formula & case & functional & remark & result \\
\hline
W located at the Σ7 (321)[-111] symmetrical tilt grain boundary in body-centred cubic Mo & 1 solute atom per 0.93 nm² & DFT-r2SCAN & only its sign was checked against measurements & free-surface minus interface segregation energy per solute atom (Rice-Wang, negative = embrittling), with the most stable site on either fracture surface -0.02 eV; change in the Griffith work of interfacial separation due to the solute (most stable site on either fracture surface) 0.00 J m⁻² \\
Mo at the (11-23)[1-100] symmetric tilt grain boundary in hcp Ru & one solute atom per 0.83 nm² & DFT-r2SCAN & only its sign was checked against measurements; the host has moments that may be an artifact & free-surface minus interface segregation energy per solute atom (Rice-Wang, negative = embrittling), with the most stable site on either fracture surface 0.05 eV; change in the Griffith work of interfacial separation due to the solute (most stable site on either fracture surface) 0.01 J m⁻² \\
Mo→Al substitution (Mo in place of Al) at the Σ3 (112)[1-10] symmetric tilt GB in CsCl-structure RuAl & 1 solute atom per 0.87 nm² & DFT-PBEsol & not checked against measurements & Rice-Wang change in work of separation per solute atom, solute left in its as-cleaved position (negative if embrittling) 1.02 eV \\
interstitial O at the coincidence interface of Si-terminated CoSi2(111) with β-Si3N4(0001) & 1 solute per 0.49 nm², 4:1 surface unit cell match, twist angle 0°, Si₃N₄ strain -1.2% and -1.2% & RPBE & the same calculation in r2SCAN missed its lab check; an idealized interface, with no sites tried inside the Si3N4; the fracture surfaces are metastable; includes a transfer of charge that parted faces wouldn't have & Rice-Wang ΔW_sep per solute, solute retained on the cleaved Si₃N₄ surface (< 0 embrittling) 1.91 eV \\
Cl in the Σ5 (001) twist grain boundary of FCC Ir & 1 solute atom per 0.74 nm² & DFT-PBEsol & only its sign in r2SCAN was checked against measurements & Rice-Wang change in work of separation per solute atom, solute left in its as-cleaved position (negative if embrittling) -3.89 eV \\
B at the coherent interface of Rh(111) with Ru(0001) & one solute atom per 0.75 nm², matched at 1:1 surface cells, rotated by 0°, Ru strained by -0.6% and -0.6% & DFT-PBEsol & the same calculation in r2SCAN missed its lab check; an idealized interface, with no sites tried inside the Ru; the conductor would break within itself first & solute-induced change in the work of separation per solute atom in the Rice-Wang model, solute on the Rh side after fracture (negative = embrittling) -0.26 eV \\
interfacial H at coincident Ir(111)/TiN(001) & 1 solute per 1.02 nm², 16:11 surface unit cell match, twist angle 4.3°, TiN strain 3.6% and 0.3% & DFT-r2SCAN & this method missed its lab check; an idealized interface, with no sites tried inside the TiN & solute-induced change in the work of separation per solute atom in the Rice-Wang model, solute on the Ir side after fracture (negative = embrittling) -0.73 eV; ΔW_sep (solute on the Ir fracture surface) -0.11 J m⁻² \\
C solute at the Σ3 (111)[1-10] STGB in fcc Rh & 1 solute atom per 0.75 nm² & RPBE & only its sign in r2SCAN was checked against measurements & free-surface minus interface segregation energy per solute atom (Rice-Wang, negative = embrittling), with the most stable site on either fracture surface -0.63 eV \\
Zn at the Σ13 (320)[001] symmetric tilt grain boundary in fcc Cu & one solute atom per 0.69 nm² & RPBE & only its sign in r2SCAN was checked against measurements & free-surface minus interface segregation energy per solute atom (Rice-Wang, negative = embrittling), with the most stable site on either fracture surface -0.10 eV \\
Mn→Ni substitution (Mn in place of Ni) at the Σ3 (111)[1-10] symmetric tilt GB in CsCl-structure NiAl & 1 solute atom per 0.57 nm² & RPBE & not checked against measurements & free-surface minus interface segregation energy per solute atom (Rice-Wang, negative = embrittling), with the most stable site on either fracture surface -0.14 eV \\
interstitial O at the coincidence interface of NiAl(110) with O-terminated α-quartz SiO2(0001) & 1 solute per 1.74 nm², 15:8 surface unit cell match, twist angle 30°, SiO₂ strain 2.9% and 0.8% & DFT-PBEsol & the same calculation in r2SCAN missed its lab check; an idealized interface, with no sites tried inside the SiO2; the partner has distorted; the fracture surfaces are metastable; the conductor would break within itself first; the bare oxygen-rich face may have a lower form & Rice-Wang ΔW_sep per solute, solute retained on the cleaved NiAl surface (< 0 embrittling) -0.96 eV \\
interstitial C at the Σ11 (113)[1-10] symmetric tilt grain boundary in fluorite NiSi2 & one solute atom per 0.72 nm² & DFT-PBEsol & not checked against measurements & Rice-Wang change in work of separation per solute atom, solute left in its as-cleaved position (negative if embrittling) 0.11 eV \\
Si at the coincidence interface of Mo(110) with bcc Ta(110) & one solute atom per 0.63 nm², matched at 9:8 surface cells, rotated by 19.5°, Ta strained by 1.1% and 1.1% & DFT-PBEsol & the same calculation in r2SCAN missed its lab check; an idealized interface, with no sites tried inside the Ta; an atom of the conductor has entered the other material & solute-induced change in the work of separation per solute atom in the Rice-Wang model, solute on the Ta side after fracture (negative = embrittling) -0.44 eV \\
O at the Cu(111)/β-Si₃N₄(0001) coincidence interface & 1 solute per 0.50 nm², 9:1 surface unit cell match, twist angle 0°, Si₃N₄ strain -0.3% and -0.3% & RPBE & the same calculation in r2SCAN missed its lab check; an idealized interface, with no sites tried inside the Si3N4; the conductor would break within itself first; the fracture surfaces are metastable & solute-induced change in the work of separation per solute atom in the Rice-Wang model, solute on the Cu side after fracture (negative = embrittling) 0.44 eV \\
S substituting for Ti at the coincidence interface of C54 TiSi2(001) with Si-terminated 3C-SiC(111) & one solute atom per 0.59 nm², matched at 3:7 surface cells, rotated by 10.7°, SiC strained by 1.6% and 1%, with a the shortest axis and c the longest & DFT-PBEsol & the same calculation in r2SCAN missed its lab check; an idealized interface, with no sites tried inside the SiC & Rice-Wang ΔW_sep per solute, solute retained on the cleaved TiSi₂ surface (< 0 embrittling) -1.46 eV \\
interstitial N at the coincidence interface of B20 CoSi(001) with Ti(0001) & one solute per 1.15 nm² of interface, lattice-matched at 6:15 surface cells with a 0° twist, mismatch strain of 3.4% and -0.5% taken up by Ti & RPBE & the same calculation in r2SCAN missed its lab check; an idealized interface, with no sites tried inside the Ti; the partner has distorted; the interface was relaxed in a higher electronic state; the conductor would break within itself first & Rice-Wang ΔW_sep per solute, solute retained on the cleaved CoSi surface (< 0 embrittling) 2.33 eV \\
Cl substituting for Mo at the coincidence interface of tetragonal MoSi2(110) with Si-terminated 3C-SiC(111) & 1 solute per 0.71 nm², 4:9 surface unit cell match, twist angle 0.1°, SiC strain -2% and -2.3% & DFT-PBEsol & the same calculation in r2SCAN missed its lab check; an idealized interface, with no sites tried inside the SiC; includes a transfer of charge that parted faces wouldn't have & Rice-Wang ΔW_sep per solute, solute retained on the cleaved SiC surface (< 0 embrittling) -4.00 eV \\
B_i at the (101) twin in C54 TiSi₂ & boundary solute density of one atom per 0.80 nm², a, b and c assigned from shortest to longest axis & RPBE & not checked against measurements & free-surface minus interface segregation energy per solute atom (Rice-Wang, negative = embrittling), with the most stable site on either fracture surface -1.29 eV \\
N at the Mo(110)/TaN(0001) coincidence interface with Ta-terminated WC-type TaN & 1 solute per 1.05 nm², 15:14 surface unit cell match, twist angle 0.4°, TaN strain 1.4% and -0.7% & RPBE & the same calculation in r2SCAN missed its lab check; an idealized interface, with no sites tried inside the TaN & solute-induced change in the work of separation per solute atom in the Rice-Wang model, solute on the Mo side after fracture (negative = embrittling) -0.35 eV \\
interstitial C at the coincidence interface of B20 CoSi(001) with Ti-terminated TiN(111) & one solute atom per 1.15 nm², matched at 6:15 surface cells, rotated by 0°, TiN strained by 1.5% and -2.4% & DFT-r2SCAN & this method missed its lab check; an idealized interface, with no sites tried inside the TiN; the host has moments that may be an artifact; the interface was relaxed in a higher electronic state; the conductor would break within itself first & Rice-Wang ΔW_sep per solute, solute retained on the cleaved CoSi surface (< 0 embrittling) 1.28 eV; shift in the work of separation per unit interface area due to segregation, for cleavage leaving the solute on CoSi 0.18 J m⁻² \\
H at the coincidence interface of Rh(111) with N-terminated TiN(111) & one solute atom per 1.00 nm², matched at 16:13 surface cells, rotated by 13.9°, TiN strained by -0.4% and -0.4% & DFT-r2SCAN & this method missed its lab check; an idealized interface, with no sites tried inside the TiN; the host has moments that may be an artifact & solute-induced change in the work of separation per solute atom in the Rice-Wang model, solute on the Rh side after fracture (negative = embrittling) -0.84 eV; ΔW_sep (solute on the Rh fracture surface) -0.13 J m⁻² \\
Cl substituting for Si at the coincidence interface of Si-terminated CoSi2(111) with bcc Ta(110) & one solute per 1.22 nm² of interface, lattice-matched at 5:8 surface cells with a 24.7° twist, mismatch strain of 0.5% and -1.5% taken up by Ta & DFT-PBEsol & the same calculation in r2SCAN missed its lab check; an idealized interface, with no sites tried inside the Ta; the conductor would break within itself first & solute-induced change in the work of separation per solute atom in the Rice-Wang model, solute on the Ta side after fracture (negative = embrittling) -3.33 eV \\
Cl substituting for Al at the coincidence interface of Al3Sc(111) with Si-terminated 3C-SiC(111) & 1 solute per 1.16 nm², 4:13 surface unit cell match, twist angle 13.9°, SiC strain 4.1% and 4.1% & DFT-PBEsol & the same calculation in r2SCAN missed its lab check; an idealized interface, with no sites tried inside the SiC; the conductor would break within itself first; includes a transfer of charge that parted faces wouldn't have & Rice-Wang ΔW_sep per solute, solute retained on the cleaved SiC surface (< 0 embrittling) -1.83 eV \\
S substituting for Al at the coincidence interface of NiAl(110) with bcc Ta(110) & one solute per 0.70 nm² of interface, lattice-matched at 2:3 surface cells with a 0° twist, mismatch strain of 0.1% and 0.1% taken up by Ta & DFT-r2SCAN & this method missed its lab check; an idealized interface, with no sites tried inside the Ta; the conductor would break within itself first & Rice-Wang ΔW_sep per solute, solute retained on the cleaved NiAl surface (< 0 embrittling) -0.43 eV; shift in the work of separation per unit interface area due to segregation, for cleavage leaving the solute on NiAl -0.10 J m⁻² \\